DFT results

## Hf3Rh2CuZn3 (No. 189)
r2SCAN results
ΔEf: -0.57 eV atom⁻¹